Relaxed structures from a DFT study of these cases:
- HfCl4 adsorbed on a full inhibitor layer of butanethiol (bound by BuSH + NH2* → C4H9S* + NH3; 3.8 per nm²) on aminated monoclinic HfO2(001), with 3.8 bridging NH2 and 3.8 bridging OH per nm²
- the reaction O-H* + HfCl4 → O-HfCl3* + HCl at a full inhibitor layer of butanethiol (bound by BuSH + NH2* → C4H9S* + NH3; 3.8 per nm²) on aminated monoclinic HfO2(001), with 3.8 bridging NH2 and 3.8 bridging OH per nm²
- the reaction [C4H9S]* + HfCl4 → Cl* + [C4H9S]HfCl3 at a full inhibitor layer of butanethiol (bound by BuSH + NH2* → C4H9S* + NH3; 3.8 per nm²) on aminated monoclinic HfO2(001), with 3.8 bridging NH2 and 3.8 bridging OH per nm²
- HfCl4 adsorbed on a full inhibitor layer of butanethiol (bound by BuSH + NH2* → C4H9S* + NH3; 3.8 per nm²), less one molecule per cell, on aminated monoclinic HfO2(001), with 3.8 bridging NH2 and 3.8 bridging OH per nm²
- the reaction N-H* + HfCl4 → N-HfCl3* + HCl at a full inhibitor layer of butanethiol (bound by BuSH + NH2* → C4H9S* + NH3; 3.8 per nm²), less one molecule per cell, on aminated monoclinic HfO2(001), with 3.8 bridging NH2 and 3.8 bridging OH per nm²
- the reaction O-H* + HfCl4 → O-HfCl3* + HCl at a full inhibitor layer of butanethiol (bound by BuSH + NH2* → C4H9S* + NH3; 3.8 per nm²), less one molecule per cell, on aminated monoclinic HfO2(001), with 3.8 bridging NH2 and 3.8 bridging OH per nm²
- the reaction [C4H9S]* + HfCl4 → Cl* + [C4H9S]HfCl3 at a full inhibitor layer of butanethiol (bound by BuSH + NH2* → C4H9S* + NH3; 3.8 per nm²), less one molecule per cell, on aminated monoclinic HfO2(001), with 3.8 bridging NH2 and 3.8 bridging OH per nm²

They can include metastable forms and reference structures, such as a clean host or a free molecule. Learned potentials proposed many of the starting structures, and made any amorphous part.

A slab (C8ClH36Hf32N5O64S2), relaxed in r2SCAN+rVV10 with the first 40 atoms held:
148
Lattice="10.179 0 0 0 10.3684 0 0 0 30" pbc="T T F"
H 9.373 1.047 6
H 4.284 1.05 6.001
H 4.287 6.232 6
H 9.374 6.232 6.001
H 3.098 2.048 6.49
H 8.188 2.046 6.488
H 3.101 7.231 6.486
H 8.187 7.23 6.488
N 3.767 1.36 6.815
N 8.857 1.359 6.814
N 3.769 6.543 6.813
N 8.856 6.543 6.814
O 4.429 3.962 7.258
O 9.518 3.962 7.258
O 4.428 9.146 7.258
O 9.518 9.146 7.258
H 0.518 0.019 7.366
H 5.608 0.019 7.365
H 0.519 5.203 7.365
H 5.607 5.203 7.37
O 1.145 0.739 7.639
O 6.234 0.739 7.64
O 1.146 5.925 7.638
O 6.234 5.923 7.642
Hf 2.993 4.974 8.156
Hf 8.082 4.974 8.157
Hf 2.992 10.159 8.157
Hf 8.082 10.158 8.157
Hf 5.071 2.413 8.383
Hf 10.161 2.412 8.382
Hf 5.071 7.597 8.383
Hf 10.16 7.596 8.383
O 1.775 3.385 8.637
O 6.864 3.384 8.637
O 1.775 8.568 8.637
O 6.864 8.569 8.637
O 3.574 1.24 9.471
O 8.664 1.239 9.47
O 3.574 6.424 9.47
O 8.663 6.423 9.471
O 4.041 3.896 9.771
O 9.126 3.895 9.78
O 4.037 9.081 9.781
O 9.128 9.081 9.78
O 0.784 1.69 10.327
O 5.87 1.694 10.332
O 0.782 6.877 10.325
O 5.873 6.879 10.327
Hf 2.465 2.778 10.654
Hf 7.551 2.777 10.66
Hf 2.458 7.965 10.658
Hf 7.552 7.964 10.659
Hf 4.7 0.223 11.112
Hf 9.791 0.227 11.111
Hf 4.704 5.406 11.103
Hf 9.784 5.411 11.108
O 1.321 4.305 11.36
O 6.418 4.306 11.368
O 1.322 9.487 11.376
O 6.418 9.493 11.368
O 3.136 1.341 12.044
O 8.224 1.343 12.047
O 3.135 6.527 12.04
O 8.22 6.527 12.043
O 3.628 3.845 12.324
O 8.713 3.857 12.356
O 3.62 9.04 12.354
O 8.719 9.037 12.352
O 0.348 0.876 13.01
O 5.436 0.861 13.017
O 5.429 6.045 13.004
O 0.346 6.062 13.001
Hf 7.144 4.95 13.285
Hf 2.057 4.951 13.26
Hf 2.055 10.134 13.291
Hf 7.15 10.133 13.282
Hf 4.292 2.399 13.703
Hf 9.382 2.404 13.717
Hf 4.277 7.573 13.706
Hf 9.385 7.584 13.715
O 6.007 3.441 14.022
O 0.902 3.47 14.018
O 0.91 8.637 14.033
O 5.999 8.622 14.001
O 2.737 1.27 14.602
O 7.822 1.273 14.607
O 2.702 6.455 14.601
O 7.821 6.464 14.596
O 3.202 3.932 14.891
O 8.275 3.944 14.983
O 3.193 9.11 14.98
O 8.275 9.125 14.962
O 4.969 1.811 15.743
O 10.071 1.805 15.701
O 4.978 6.962 15.664
O 10.062 6.985 15.73
Hf 6.743 7.899 15.944
Hf 6.755 2.745 16.003
Hf 1.702 2.76 15.969
Hf 1.662 7.931 16.009
Hf 8.886 0.246 16.23
Hf 3.753 5.385 16.216
Hf 3.799 0.22 16.257
Hf 8.873 5.414 16.268
O 5.61 4.441 16.644
O 5.671 9.623 16.624
O 0.591 9.677 16.612
O 0.551 4.45 16.654
H 1.19 0.012 16.985
H 1.163 5.158 16.988
H 6.224 5.16 16.97
H 6.279 10.287 17.038
O 2.323 1.237 17.106
O 7.414 1.222 17.105
O 2.313 6.402 17.115
O 7.328 6.365 17.072
N 2.988 3.825 17.556
H 3.656 3.144 17.902
H 4.71 7.369 17.897
H 9.966 2.389 18.024
Cl 8.238 8.908 18.003
S 8.065 3.878 18.192
S 3.027 9.069 18.204
H 2.455 4.131 18.364
C 9.271 2.669 18.82
C 4.338 7.928 18.758
H 8.7 1.78 19.097
H 5.168 8.547 19.105
H 5.448 5.573 19.249
H 3.026 6.399 19.489
H 0.365 4.142 19.741
H 1.652 2.032 19.76
C 3.9 6.957 19.84
C 10.041 3.206 20.014
C 5.041 5.998 20.175
C 0.882 2.191 20.524
H 3.869 4.232 20.609
H 5.869 6.559 20.621
H 0.392 1.219 20.655
H 3.587 7.507 20.733
H 9.334 3.462 20.81
C 4.618 4.863 21.094
H 5.465 4.227 21.354
C 1.514 2.625 21.839
H 1.954 3.621 21.755
H 4.18 5.24 22.022
H 2.302 1.939 22.152
H 0.767 2.665 22.635
